[PBE] Ag1 Al1 (P-3m1), (10-10) facet, 7.7 Å film: WF = 4.23 eV
[LDA (VWN)] YCl (R-3m), sheet, 3 layers: DOS within ~0.2 eV of EF = 1.561 states/eV per atom
[PBEsol] Cr1 Hf4 N6 Ti1 (Cmmm): calculated bandgap energy = 0.00 eV
[r²SCAN+rVV10] ordered MoTe1.5S0.5 (Cm), 2D sheet, 1 layer: calculated bandgap energy = 1.18 eV
[PBE] digallium pentatelluride (Ga2Te5) (I4/m): E_form = -0.25 eV/atom
[PBEsol] Al2CoNi (P4/mmm): DOS within ~0.4 eV of EF = 0.551 states/eV per atom
[WC] In1 Li1 O1 (P4/mmm), (110) facet, 6.2 Å film (remark: doubtful: it includes the strain energy of another functional's geometry): specific surface energy = 0.49 J m-2
[PBE] Sr3VRuO7 (I4mm), neutral V interstitial, 24-atom cell: electron spin polarization in an energy window around EF = 67.53 %
[PET-OMAD-S (machine-learned potential)] wurtzite indium(III) antimonide, (11-20) facet, 9.2 Å film: specific surface energy = 0.38 J m-2
[r2SCAN] chromium disilicide (CrSi2) (P6422), (0001) facet, 8.5 Å film (remark: doubtful: it includes the strain energy of another functional's geometry): specific surface energy = 2.01 J m-2
[PBE] ordered Hf0.75Zr0.25O2 (I-42m), neutral interstitial hydrogen atom (H_i), 24-atom cell, from the pure elements: defect formation energy = 2.88 eV
[revPBE+D3] ordered Cd0.5Zn0.5Se0.5Te0.5 (R3m), (11-20) facet, 15.3 Å film: valence band maximum below the vacuum level = 5.29 eV